Computed values

* gas-phase reaction Li(acac) → Li + acac, acac: acetylacetonato: r2SCAN-D4//PBE0-D3(BJ) (remark: not checked against measurements) bond dissociation energy at 298 K (as an enthalpy) 470.2 kJ/mol
* gas-phase reaction LaCp2(tBu) → LaCp2 + tBu: PBE0-D3(BJ) (remark: not checked against measurements) bond dissociation energy at 298 K (as an enthalpy) 211.7 kJ/mol, molar reaction entropy Δ_rS_m at 298 K and 1 bar 194 J/(mol K)
* gas-phase reaction InCl(OiPr)2 → In(OiPr)2 + Cl: PBE0-D3(BJ) (remark: not checked against measurements) bond dissociation energy at 298 K (as an enthalpy) 364.3 kJ/mol, molar reaction entropy Δ_rS_m at 298 K and 1 bar 135 J/(mol K)
* gas-phase reaction Si(OMe)3(O2CH) → Si(OMe)3 + O2CH: r2SCAN-D4//PBE0-D3(BJ) (remark: not checked against measurements) bond dissociation energy at 298 K (as an enthalpy) 478.4 kJ/mol
* gas-phase reaction BiCl2(NH2) → BiCl2 + NH2: ωB97M-V//PBE0-D3(BJ) (remark: not checked against measurements) bond dissociation energy at 298 K (as an enthalpy) 232.2 kJ/mol, ΔG_rxn at 298 K and 1 bar 188 kJ/mol, ΔG_rxn at 500 K and 1 bar 157 kJ/mol, ΔG_rxn at 700 K and 1 bar 127 kJ/mol
* gas-phase reaction AlCl2(NEtMe) → AlCl2 + NEtMe: ωB97M-V//PBE0-D3(BJ) (remark: not checked against measurements) bond dissociation energy at 298 K (as an enthalpy) 391.8 kJ/mol, ΔG_rxn at 298 K and 1 bar 336 kJ/mol, ΔG_rxn at 500 K and 1 bar 297 kJ/mol, ΔG_rxn at 700 K and 1 bar 260 kJ/mol
* the gas-phase reaction GaCl(OiPr)2 → Ga(OiPr)2 + Cl: PBE0-D3(BJ) (remark: not checked against measurements) bond dissociation energy at 298 K (as an enthalpy) 414.7 kJ/mol, molar reaction entropy Δ_rS_m at 298 K and 1 bar 129 J/(mol K)
* gas-phase reaction CoCp(CO)(PF3) → CoCp(CO) + PF3: ωB97M(2)//PBE0-D3(BJ) (remark: this method missed its lab check; far from the other functionals) bond dissociation energy at 298 K (as an enthalpy) 297.3 kJ/mol
* gas-phase reaction Ge(NMe2)(OH)3 → Ge(NMe2)(OH)2 + OH: r2SCAN-D4//PBE0-D3(BJ) (remark: not checked against measurements) bond dissociation energy at 298 K (as an enthalpy) 402.0 kJ/mol
* gas-phase reaction InCl2(dmp) → InCl2 + dmp, dmp: 3-dimethylaminopropyl: PBE0-D3(BJ) (remark: not checked against measurements) bond dissociation energy at 298 K (as an enthalpy) 329.9 kJ/mol, molar reaction entropy Δ_rS_m at 298 K and 1 bar 215 J/(mol K)
* the gas-phase reaction Cu(hfac)(CO) → Cu(hfac) + CO, hfac: hexafluoroacetylacetonato: ωB97M-V//PBE0-D3(BJ) (remark: this method missed its lab check) bond dissociation energy at 298 K (as an enthalpy) 139.2 kJ/mol, ΔG_rxn at 298 K and 1 bar 95 kJ/mol, ΔG_rxn at 500 K and 1 bar 64 kJ/mol, ΔG_rxn at 700 K and 1 bar 33 kJ/mol
* gas-phase reaction Si(OMe)3(iPr-amd) → Si(OMe)3 + iPr-amd, iPr-amd: N,N'-diisopropylacetamidinato: CCSD(T)//PBE0-D3(BJ) (remark: not checked against measurements) bond dissociation energy at 298 K (as an enthalpy) 428.2 kJ/mol
* gas-phase reaction ZnMe(hmds) → ZnMe + hmds, hmds: bis(trimethylsilyl)amido: ωB97M-V//PBE0-D3(BJ) (remark: not checked against measurements; unsure, as CCSD(T) disagrees) bond dissociation energy at 298 K (as an enthalpy) 394.9 kJ/mol, ΔG_rxn at 298 K and 1 bar 341 kJ/mol, ΔG_rxn at 500 K and 1 bar 303 kJ/mol, ΔG_rxn at 700 K and 1 bar 265 kJ/mol
* the gas-phase reaction TiCl → Ti + Cl: r2SCAN-D4//PBE0-D3(BJ) (remark: a ground state's spin is unsure) bond dissociation energy at 298 K (as an enthalpy) 492.9 kJ/mol
* gas-phase reaction TiCl4(NMe3) → TiCl4 + NMe3: ωB97M-V//PBE0-D3(BJ) (remark: not checked against measurements) bond dissociation energy at 298 K (as an enthalpy) 69.1 kJ/mol, ΔG_rxn at 298 K and 1 bar 18 kJ/mol, ΔG_rxn at 500 K and 1 bar -18 kJ/mol, ΔG_rxn at 700 K and 1 bar -53 kJ/mol
* gas-phase reaction Hf(vinyl)(OMe)3 → Hf(OMe)3 + vinyl: PBE0-D3(BJ) (remark: not checked against measurements) bond dissociation energy at 298 K (as an enthalpy) 343.5 kJ/mol, molar reaction entropy Δ_rS_m at 298 K and 1 bar 201 J/(mol K)
* gas-phase reaction SbEt3 → SbEt2 + Et: PBE0-D3(BJ) bond dissociation energy at 298 K (as an enthalpy) 226.9 kJ/mol, molar reaction entropy Δ_rS_m at 298 K and 1 bar 196 J/(mol K)
* gas-phase reaction ZnCl(OtBu) → Zn(OtBu) + Cl: r2SCAN-D4//PBE0-D3(BJ) bond dissociation energy at 298 K (as an enthalpy) 434.0 kJ/mol
* the gas-phase reaction AuCl(thf) → AuCl + THF, thf: tetrahydrofuran: ωB97M(2)//PBE0-D3(BJ) (remark: this method missed its lab check) bond dissociation energy at 298 K (as an enthalpy) 145.0 kJ/mol
* the gas-phase reaction SiCl2(NCMe) → SiCl2 + MeCN, NCMe: acetonitrile: PBE0-D3(BJ) (remark: not checked against measurements) bond dissociation energy at 298 K (as an enthalpy) 49.9 kJ/mol, molar reaction entropy Δ_rS_m at 298 K and 1 bar 135 J/(mol K)
* gas-phase reaction In(iPr-fmd)3 → In(iPr-fmd)2 + iPr-fmd, iPr-fmd: N,N'-diisopropylformamidinato: PBE0-D3(BJ) (remark: not checked against measurements) bond dissociation energy at 298 K (as an enthalpy) 331.7 kJ/mol, molar reaction entropy Δ_rS_m at 298 K and 1 bar 254 J/(mol K)
* gas-phase reaction ReBr3 → ReBr2 + Br: r2SCAN-D4//PBE0-D3(BJ) bond dissociation energy at 298 K (as an enthalpy) 277.7 kJ/mol
* gas-phase reaction Te(nPr)Cl → TeCl + nPr: ωB97M-V//PBE0-D3(BJ) (remark: spin-orbit coupling is treated only roughly) bond dissociation energy at 298 K (as an enthalpy) 213.8 kJ/mol, ΔG_rxn at 298 K and 1 bar 164 kJ/mol, ΔG_rxn at 500 K and 1 bar 129 kJ/mol, ΔG_rxn at 700 K and 1 bar 94 kJ/mol
* gas-phase reaction MoCl5(thf) → MoCl5 + THF, thf: tetrahydrofuran: PBE0-D3(BJ) (remark: this method missed its lab check) bond dissociation energy at 298 K (as an enthalpy) 78.2 kJ/mol, molar reaction entropy Δ_rS_m at 298 K and 1 bar 171 J/(mol K)